Computed values

CHOH adsorbed on Mo(110) precovered with 10.7 F per nm², 1.12 nm² cell
functional: r2SCAN+rVV10//rev-vdW-DF2
remark: the same calculation in rev-vdW-DF2 missed its lab check on clean surfaces; the layer rearranges into a higher form than its reference, and a lower one may exist; the layer has a lower arrangement that the search missed
formation energy (gas-phase references: CH4, H2O, H2): 1.16 eV

interstitial N2 in an amorphous In–Ga–Zn oxide with atomic ratio In:Ga:Zn = 1:1:2, site: beside a void, form at q = 0: N2 molecule, metal bonds: none on either N, EC − EF = 0 eV, reference: N2(g)
functional: HISS
remark: a learned potential made the glass; not checked against measurements; without dispersion; one site in one model
formation energy at charge 0: 1.02 eV

substitutional fluorine impurity (F_O) in low-density (5.24 g cm⁻³) amorphous InGaZnO4, O site originally coordinated by two Zn (2.02, 2.04 Å) and two In (2.22, 2.23 Å), Fermi level at the CBM, relative to ½F2 and ½O2
functional: DD-PBE0
remark: a learned potential made the glass; not checked against measurements; one site in one model
formation energy at charge +1: -0.42 eV
formation energy at charge -1: -0.35 eV

a-In-Ga-Zn-O (In:Ga:Zn = 4:2:3) containing an F_i defect, site of a threefold-coordinated fluoride anion at charge -1, F bound to In at 2.23 and 2.25 Å and Zn at 2.49 Å, EF at the bottom of the conduction band, ½F2 reference
functional: HSE
remark: a learned potential made the glass; not checked against measurements; one site in one model
formation energy at charge -1: -2.39 eV

CHCHC(CCH)CHC adsorbed on Ru(10-15)
functional: r2SCAN+rVV10//rev-vdW-DF2
remark: the same calculation in rev-vdW-DF2 missed its lab check
formation energy w.r.t. CH4(g) + H2(g): 7.00 eV

oxygen interstitial defect in a-In-Zn-O, In/Zn = 1/5, at a site where it rests at charge 0 as a peroxide ion, with O bonded to In at 2.13 Å, In at 2.44 Å, and O bonded to Zn at 1.97 Å, Zn at 2.07 Å, In at 2.22 Å, Fermi level at the conduction band minimum, against ½O2
functional: HSE
remark: a learned potential made the glass; not checked against measurements, and a related check on crystals missed; one site in one model
formation energy at charge 0: 0.85 eV
formation energy at charge -2: -1.10 eV

CCO adsorbed on the Pt (111) facet
functional: RPBE//rev-vdW-DF2
remark: the same calculation in rev-vdW-DF2 missed its lab check
formation energy (gas-phase references: CH4, H2O, H2): 3.68 eV

SiFCH3 adsorption on Ru/Si-terminated CsCl-type RuSi(110)
functional: r2SCAN+rVV10//rev-vdW-DF2
remark: the same calculation in rev-vdW-DF2 missed its lab check
reaction energy of formation from gaseous CH4, SiH4, HF and H2: -2.03 eV

molecule of N2 occupying an interstice in an amorphous oxide of In and Zn in the atomic ratio 1:1, averaged over sites adjacent to voids, EF at the CBM, relative to N2 gas
functional: HSE
remark: a learned potential made the glass; not checked against measurements; without dispersion
formation energy at charge 0: 1.77 eV

CH3CNCH2 on the mixed aluminum/rhodium-terminated RhAl (110) surface
functional: rev-vdW-DF2
remark: this method missed its lab check
formation energy (gas-phase references: CH4, NH3, H2): 3.46 eV

Ti(CH3) adsorbed on Si-terminated C54-TiSi2(111)
functional: RPBE//rev-vdW-DF2
remark: the same calculation in rev-vdW-DF2 missed its lab check
ΔEf (vs. Ti(s), CH4(g), H2(g)): 0.11 eV

TiH(NH2)Cl adsorbed on N/Ti-terminated TiN(100)
functional: optB88-vdW//rev-vdW-DF2
remark: the same calculation in rev-vdW-DF2 missed its lab check
ΔE_form (ref. Ti(s), HCl(g), NH3(g), H2(g)): -3.75 eV

O vacancy adjacent to the Si(001)/SiO2 interface in model 3, 0.3 Å into the Si from interface 1, at a site bonded to 2 Si, Fermi level at the VBM of Si, against O2 molecules
functional: HISS
remark: one site in one model; not checked against measurements
formation energy of the defect with charge q = 0: 5.38 eV

O-site Cl dopant in amorphous InGaZnO (In/Ga/Zn = 2/2/1), at an O site originally bonded to In at 2.12 Å, Zn at 2.13 Å, In at 2.19 Å, In at 2.25 Å, Fermi level at the conduction band minimum, against ½Cl2 and ½O2
functional: DD-PBE0
remark: a learned potential made the glass; not checked against measurements; one site in one model
formation energy at charge +1: 1.72 eV

CH2CH on the mixed aluminum/nickel-terminated NiAl (110) surface
functional: rev-vdW-DF2
remark: this method missed its lab check
formation energy w.r.t. CH4(g) + H2(g): 2.38 eV

a-In-Ga-Zn-O (In:Ga:Zn = 10:1:1) containing an Cl_i defect, site average, EF at the conduction-band edge, referenced to ½Cl2
functional: HSE
remark: a learned potential made the glass; not checked against measurements
formation energy at charge -1: -0.50 eV

adsorbed O atom on O-precovered Rh(111), precoverage 6.0 × 10¹⁴ cm⁻², slab area 1.01 × 10⁻¹⁴ cm² per cell
functional: optB88-vdW//rev-vdW-DF2
remark: the same calculation in rev-vdW-DF2 missed its lab check on clean surfaces
formation energy w.r.t. H2O(g) + H2(g): 0.74 eV
change in E_ads with respect to the pristine surface (positive = less strongly bound): 0.58 eV

CH3CH2CH on tetragonal MoSi2(112) with Si termination
functional: RPBE//rev-vdW-DF2
remark: the same calculation in rev-vdW-DF2 missed its lab check
formation energy w.r.t. CH4(g) + H2(g): 2.63 eV

O-site N dopant in amorphous InGaZnO (In/Ga/Zn = 5/1/6), host O site with In/Zn/In/Zn neighbours originally at 2.03/2.05/2.09/2.44 Å, EF at CB minimum, w.r.t. ½N2 and ½O2
functional: HISS
remark: a learned potential made the glass; not checked against measurements, and a related check on crystals missed; one site in one model
formation energy at charge +1: 5.65 eV
formation energy at charge -1: 4.26 eV

a-In-Ga-Zn-O (In:Ga:Zn = 1:3:2) containing an O_i defect, at a site where it rests at charge 0 as a peroxide ion, with O bonded to Zn at 1.98 Å, Zn at 2.07 Å, and O bonded to Ga at 1.85 Å, Ga at 2.13 Å, Fermi level at the conduction band minimum, against ½O2
functional: HISS
remark: a learned potential made the glass; not checked against measurements, and a related check on crystals missed; one site in one model
formation energy at charge 0: 0.86 eV

SiIOCH(CH2N(CH3)2)(CH3) surface species on (100)-oriented, Ni-terminated delta-Ni2Si (axes chosen so that b < a < c)
functional: optB88-vdW//rev-vdW-DF2
remark: the same calculation in rev-vdW-DF2 missed its lab check
formation energy (against CH4(g), NH3(g), H2O(g), SiH4(g), HI(g) and H2(g)): 0.14 eV

amorphous indium zinc oxide (1:3 In:Zn) with one O replaced by N, n-type limit (EF at the CBM), ½N2 and ½O2 reservoirs, O site with pre-defect bonds Zn–O 1.93, 2.02, 2.03 Å and In–O 2.11 Å
functional: r²SCAN
remark: a learned potential made the glass; not checked against measurements, and a related check on crystals missed; one site in one model
formation energy at charge +1: 4.83 eV
formation energy at charge -1: 3.87 eV

a-In-Ga-Zn-O (In:Ga:Zn = 3:1:1) containing an F_i defect, site where it relaxes to a fluoride ion in the -1 charge state, d(F–In) = 2.23, 2.35, 2.53 Å, EF = EC, μ_F = ½E(F2)
functional: r²SCAN
remark: a learned potential made the glass; not checked against measurements; one site in one model
formation energy at charge -1: -3.05 eV

SiCl2N(CH3)2 adsorbed on Si-terminated Mo3Si(110)
functional: r2SCAN+rVV10//rev-vdW-DF2
remark: the same calculation in rev-vdW-DF2 missed its lab check
ΔEf (references: CH4(g), NH3(g), SiH4(g), HCl(g), H2(g)): -1.82 eV

CH3CHC adsorbed on the Ni (111) facet
functional: optB88-vdW//rev-vdW-DF2
remark: the same calculation in rev-vdW-DF2 missed its lab check
formation energy w.r.t. CH4(g) + H2(g): 2.43 eV

Rh(CH3C(O)CHC(CH2)O)(acac) adsorbed on Si-terminated MnP-type RhSi(011) (axes b < a < c), acac: acetylacetonate
functional: optB88-vdW//rev-vdW-DF2
remark: the same calculation in rev-vdW-DF2 missed its lab check
ΔE_form (ref. Rh(s), CH4(g), H2O(g), H2(g)): 8.12 eV

CH3CNCH3 adspecies on the Al termination of CuAl2(001) (theta phase)
functional: rev-vdW-DF2
remark: this method missed its lab check
formation energy (gas-phase references: CH4, NH3, H2): 2.17 eV

cyclic surface species [C(CH)CCCHCH] on the Si termination of NiSi2(111)
functional: r2SCAN+rVV10//rev-vdW-DF2
remark: the same calculation in rev-vdW-DF2 missed its lab check
formation energy w.r.t. CH4(g) + H2(g): 9.06 eV

amorphous indium gallium oxide (1:1 In:Ga) with one O replaced by N, O site originally coordinated by two Ga (1.82, 2.01 Å) and two In (2.16, 2.20 Å), Fermi level at the CBM, relative to ½N2 and ½O2
functional: r²SCAN
remark: a learned potential made the glass; not checked against measurements, and a related check on crystals missed; one site in one model
formation energy at charge +1: 4.24 eV

TiF2 on the mixed silicon/titanium-terminated Ti5Si3 (0001) surface
functional: optB88-vdW//rev-vdW-DF2
remark: the same calculation in rev-vdW-DF2 missed its lab check; the program warned about an electronic state
ΔEf (vs. Ti(s), HF(g), H2(g)): -4.74 eV

a-In-Ga-Zn-O (In:Ga:Zn = 3:2:1) containing an F_i defect, at a site where it rests at charge -1 as a fluoride ion, with F bonded to In at 2.11 Å, Zn at 2.23 Å, In at 2.28 Å, Zn at 2.37 Å, Fermi level at the conduction band minimum, against ½F2
functional: HISS
remark: a learned potential made the glass; not checked against measurements; one site in one model
formation energy at charge -1: -3.27 eV

an O vacancy holding one H in amorphous Ga-Zn oxide (Ga:Zn = 2:1), mean over sites, Fermi level at the conduction band minimum, against ½O2 and ½H2
functional: HSE
remark: a learned potential made the glass; not checked against measurements
formation energy at charge +1: 3.92 eV